Co₁₁Pr₃B₄ [P6/mmm] | r2SCAN | electrons per atom (filled shells, Pr 5d): 2.5 | band centre from the Fermi level (filled shells, Pr 5d): -2.86 eV | electrons per atom (filled shells, Co 3d): 7.8 | band centre from the Fermi level (filled shells, Co 3d): -2.32 eV | electrons per atom (filled shells, B 2p): 2.6 | band centre from the Fermi level (filled shells, B 2p): -3.84 eV
Ti2AlB2 [Cmmm] | r2SCAN | electrons per atom (filled shells, Ti 3d): 2.9 | band centre from the Fermi level (filled shells, Ti 3d): -2.60 eV | electrons per atom (filled shells, Al 3p): 2.2 | band centre from the Fermi level (filled shells, Al 3p): -3.77 eV | electrons per atom (filled shells, B 2p): 2.6 | band centre from the Fermi level (filled shells, B 2p): -4.58 eV
Mg4AuBi [P4/mmm] | r2SCAN | electrons per atom (filled shells, Au 5d): 9.8 | band centre from the Fermi level (filled shells, Au 5d): -5.12 eV | electrons per atom (filled shells, Bi 6s): 1.9 | band centre from the Fermi level (filled shells, Bi 6s): -11.31 eV | electrons per atom (filled shells, Bi 6p): 4.9 | band centre from the Fermi level (filled shells, Bi 6p): -2.72 eV
GaZn₂SrSi [I4mm] | r2SCAN | electrons per atom (filled shells, Zn 3d): 10 | band centre from the Fermi level (filled shells, Zn 3d): -7.64 eV | electrons per atom (filled shells, Ga 4s): 1.4 | band centre from the Fermi level (filled shells, Ga 4s): -6.73 eV | electrons per atom (filled shells, Ga 4p): 3.2 | band centre from the Fermi level (filled shells, Ga 4p): -2.69 eV
Co₂HgCsBr₈ [R3̄] | r2SCAN+U+rVV10 | electrons per atom (filled shells, Cs 5p): 6.0 | band centre from the Fermi level (filled shells, Cs 5p): -6.65 eV | electrons per atom (filled shells, Hg 5d): 10 | band centre from the Fermi level (filled shells, Hg 5d): -5.77 eV | electrons per atom (filled shells, Co 3d): 7.2 | band centre from the Fermi level (filled shells, Co 3d): -3.37 eV
MoRb₂F₆ [P3̄m1] | r2SCAN+U | electrons per atom (filled shells, Rb 4p): 6.0 | band centre from the valence band top (filled shells, Rb 4p): -9.25 eV | electrons per atom (filled shells, Mo 4d): 3.4 | band centre from the valence band top (filled shells, Mo 4d): -3.90 eV | electrons per atom (filled shells, F 2p): 5.6 | band centre from the valence band top (filled shells, F 2p): -4.09 eV
CsRb2HTe [P4/mmm] | r2SCAN+rVV10 | electrons per atom (filled shells, Cs 5p): 6.0 | band centre from the valence band top (filled shells, Cs 5p): -8.45 eV | electrons per atom (filled shells, Rb 4p): 6.0 | band centre from the valence band top (filled shells, Rb 4p): -11.40 eV | electrons per atom (filled shells, H 1s): 1.7 | band centre from the valence band top (filled shells, H 1s): -1.18 eV
NiSi [Pmmn] | r2SCAN | electrons per atom (filled shells, Ni 3d): 8.9 | band centre from the Fermi level (filled shells, Ni 3d): -3.08 eV | electrons per atom (filled shells, Si 3p): 2.9 | band centre from the Fermi level (filled shells, Si 3p): -5.49 eV
ZnYPO [R3̄m] | r2SCAN | electrons per atom (filled shells, Y 4d): 1.4 | band centre from the valence band top (filled shells, Y 4d): -4.58 eV | electrons per atom (filled shells, Zn 3d): 10 | band centre from the valence band top (filled shells, Zn 3d): -7.48 eV | electrons per atom (filled shells, P 3p): 4.6 | band centre from the valence band top (filled shells, P 3p): -3.03 eV
InAc₂SbO₇ [Imma] | r2SCAN | electrons per atom (filled shells, O 2p): 4.9 | band centre from the valence band top (filled shells, O 2p): -1.95 eV
Al₃Ir₂Rh [P4/mmm] | r2SCAN | electrons per atom (filled shells, Rh 4d): 8.5 | band centre from the Fermi level (filled shells, Rh 4d): -3.70 eV | electrons per atom (filled shells, Ir 5d): 8.2 | band centre from the Fermi level (filled shells, Ir 5d): -4.13 eV | electrons per atom (filled shells, Al 3p): 2.1 | band centre from the Fermi level (filled shells, Al 3p): -5.45 eV
C₉H₉N₃O₂S₂ [P1̄] | r2SCAN+rVV10 | electrons per atom (filled shells, C 2p): 2.8 | band centre from the valence band top (filled shells, C 2p): -4.73 eV | electrons per atom (filled shells, H 1s): 0.6 | band centre from the valence band top (filled shells, H 1s): -5.58 eV | electrons per atom (filled shells, O 2p): 4.8 | band centre from the valence band top (filled shells, O 2p): -3.39 eV
PdSbTe [P2₁/c] | r2SCAN+rVV10 | electrons per atom (filled shells, Te 5s): 1.8 | band centre from the Fermi level (filled shells, Te 5s): -11.92 eV | electrons per atom (filled shells, Te 5p): 4.2 | band centre from the Fermi level (filled shells, Te 5p): -3.65 eV
RhNi₂ScB [P4/mmm] | r2SCAN | electrons per atom (filled shells, Sc 3d): 1.7 | band centre from the Fermi level (filled shells, Sc 3d): -3.11 eV | electrons per atom (filled shells, Ni 3d): 8.8 | band centre from the Fermi level (filled shells, Ni 3d): -2.46 eV | electrons per atom (filled shells, Rh 4d): 8.3 | band centre from the Fermi level (filled shells, Rh 4d): -3.62 eV
PdCs₂BrCl₃ [Amm2] | r2SCAN+rVV10 | electrons per atom (filled shells, Cl 3p): 5.6 | band centre from the valence band top (filled shells, Cl 3p): -2.14 eV
Ga₄Co₄Ba₃ [I4̄2m] | r2SCAN | electrons per atom (filled shells, Ga 4p): 2.7 | band centre from the Fermi level (filled shells, Ga 4p): -1.88 eV
GaCo₄Sc₄ [C2/m] | r2SCAN | electrons per atom (filled shells, Sc 3d): 1.8 | band centre from the Fermi level (filled shells, Sc 3d): -1.87 eV | electrons per atom (filled shells, Co 3d): 7.9 | band centre from the Fermi level (filled shells, Co 3d): -2.07 eV | electrons per atom (filled shells, Ga 4s): 1.3 | band centre from the Fermi level (filled shells, Ga 4s): -7.09 eV
C₁₆H₁₄N₂O₂S [P1̄] | r2SCAN+rVV10 | electrons per atom (filled shells, C 2p): 2.7 | band centre from the valence band top (filled shells, C 2p): -4.99 eV | electrons per atom (filled shells, H 1s): 0.7 | band centre from the valence band top (filled shells, H 1s): -5.22 eV | electrons per atom (filled shells, O 2p): 4.4 | band centre from the valence band top (filled shells, O 2p): -4.25 eV
KInSnCl6 [P312] | r2SCAN+rVV10 | electrons per atom (filled shells, K 3p): 6.0 | band centre from the valence band top (filled shells, K 3p): -12.32 eV | electrons per atom (filled shells, In 5s): 0.8 | band centre from the valence band top (filled shells, In 5s): -7.09 eV | electrons per atom (filled shells, In 5p): 1.4 | electrons per atom (filled shells, Sn 5s): 2.0
Cu₄HfSc₃ [R3̄m] | r2SCAN | electrons per atom (filled shells, Sc 3d): 1.9 | band centre from the Fermi level (filled shells, Sc 3d): -2.01 eV | electrons per atom (filled shells, Hf 5d): 3.3 | band centre from the Fermi level (filled shells, Hf 5d): -2.29 eV | electrons per atom (filled shells, Cu 3d): 9.7 | band centre from the Fermi level (filled shells, Cu 3d): -3.49 eV
Ru₅CoTa₆ [C2/m] | r2SCAN | electrons per atom (filled shells, Ta 5d): 3.9 | band centre from the Fermi level (filled shells, Ta 5d): -2.98 eV | electrons per atom (filled shells, Co 3d): 7.7 | band centre from the Fermi level (filled shells, Co 3d): -2.64 eV | electrons per atom (filled shells, Ru 4d): 7.3 | band centre from the Fermi level (filled shells, Ru 4d): -3.11 eV
Y₁₃Lu₃O₂₄ [C2] | r2SCAN | electrons per atom (filled shells, O 2p): 4.9 | band centre from the valence band top (filled shells, O 2p): -1.56 eV
AlGa₃Ag [P6₃mc] | r2SCAN | electrons per atom (filled shells, Al 3p): 1.9 | band centre from the Fermi level (filled shells, Al 3p): -4.82 eV
Sn₂La₄N [I4/mmm] | r2SCAN | electrons per atom (filled shells, Sn 5p): 3.1 | band centre from the Fermi level (filled shells, Sn 5p): -1.68 eV | electrons per atom (filled shells, N 2p): 3.9 | band centre from the Fermi level (filled shells, N 2p): -3.17 eV